Computed values

## bcc La, non-spin-polarized
r2SCAN results
theoretical band gap: 0.00 eV
measured: La (γ, Im-3m): band gap 0 eV (metallic, no gap)

## Y15PdAu16 (Fm-3m), (1 1 0) face
r2SCAN results
surface energy σ: 1.02 J/m²

## Zr3AlN (Cmcm)
r2SCAN results
elongation of the equilibrium morphology: 1.01
flatness of the equilibrium crystal shape: 1.051
area fraction of the dominant facet family in the Wulff shape: 29 %
area-averaged γ of the equilibrium crystal shape (ECS): 1.98 J/m²
E_f of a 5 nm nanoparticle: -0.822 eV atom⁻¹
sphericity of the Wulff shape: 0.95

## Ba3Bi5 (Fdd2)
PBEsol results
cell volume per atom: 37.6 A^3/atom

## HoCoSi (Pnma)
revTPSS results
enthalpy of formation: -0.79 eV atom⁻¹

## BaThO3 (Pm-3m), (110) surface
r2SCAN results
surface energy σ: 0.63 J/m²

## BiSc8S4 (I4/m)
r2SCAN+rVV10 results
G: 33 GPa
E-modulus: 87 GPa

## Pa2SnSb3 (P-4m2)
r2SCAN results
elongation of the equilibrium morphology: 1
flatness of the equilibrium crystal shape: 1.406
area fraction of the dominant facet family in the Wulff shape: 49 %
area-averaged γ of the equilibrium crystal shape (ECS): 0.85 J/m²
E_f of a 5 nm nanoparticle: -0.398 eV atom⁻¹
sphericity of the Wulff shape: 0.90

## ScP3O9 (P-1), (10-2) surface
r2SCAN results
surface energy σ: 0.71 J/m²

## Ni7SnTa16O48 (C2/m)
r2SCAN+U results
total magnetic moment per atom: 0.17 μ_B/atom

## VCoSn4 (I422)
r2SCAN results
crystal density: 8.19 g cm⁻³
formation energy ΔEcp relative to the most competing phases: 96 meV/atom
cohesive energy: 3.70 eV atom⁻¹
density of states at the Fermi energy: 0.53 per eV per atom

## Mg2Cu3Si (P63/mmc), (10-12) surface
r2SCAN results
remark: on (10−12), next to Cu, Mg and Si
adsorption energy ΔE_ads of H2 dissociated into neighboring fragments, calculated with r2SCAN: -0.15 eV